{"formula": "Ni2AuSn", "sg": "Amm2", "xc": "HSE06", "remark": "doubtful: it includes the strain energy of another functional's geometry", "energy of formation [eV/atom]": 0.0}
{"formula": "Nb3TiC2Sn2", "sg": "P3m1, #156", "xc": "OFR2", "energy of formation [eV/atom]": -0.6}
{"formula": "ZnPbMg2Te4", "sg": "Cm, #8", "xc": "LDA", "remark": "doubtful: it includes the strain energy of another functional's geometry", "energy of formation [eV/atom]": -0.5}
{"formula": "Be3CdS3Se", "sg": "Pmm2, #25", "xc": "r²SCAN", "energy of formation [eV/atom]": -1.0}
{"formula": "Ge7Si2C3", "sg": "P3m1, #156", "xc": "r²SCAN", "energy of formation [eV/atom]": 0.5}
{"formula": "InSc2B2N5", "sg": "P-1, #2", "xc": "N12", "energy of formation [eV/atom]": -0.7}
{"formula": "B2Al3N4P", "sg": "I-4m2", "xc": "RPA@r2SCAN", "energy of formation [eV/atom]": -1.0}
{"formula": "AgCo3Ti8", "sg": "P4/mmm, #123", "xc": "HSE06", "remark": "doubtful: it includes the strain energy of another functional's geometry", "energy of formation [eV/atom]": -0.3}
{"formula": "Li3Ga", "sg": "Fm-3m", "xc": "r²SCAN", "energy of formation [eV/atom]": -0.2}
{"formula": "FeGaCu2O4", "sg": "P-6m2, #187", "xc": "HSE06", "energy of formation [eV/atom]": -1.4}
{"formula": "La4GeAsSe2", "sg": "Imma, #74", "case": "Imma site ordering, fraction of unlike pairs = 62%", "xc": "r²SCAN", "energy of formation [eV/atom]": -1.9}
{"formula": "V3WO8", "sg": "Cmmm, #65", "xc": "PBEsol", "energy of formation [eV/atom]": -2.4}